[GGA-PBEsol] TiAl3-type Pd3In [I4/mmm]: volume per atom = 16 Å³ per atom
[SCAN] PdPt2SbTe [P2_1/m] (remark: doubtful: it includes the strain energy of another functional's geometry): enthalpy of formation = -0.3 eV per atom
[LDA] CoPd2NiSi4 [Pm]: D(E) averaged from about 0.4 eV below to about 0.4 eV above EF = 0.291 states/eV per atom
[r²SCAN] YScTi2V2Ir4 [C222]: D(E) averaged from about 0.2 eV below to about 0.2 eV above EF = 0.703 states/eV per atom